PBEsol+DMFT gives Pd4Au2Ag3 in C2/m a theoretical energy gap of 0.00 eV.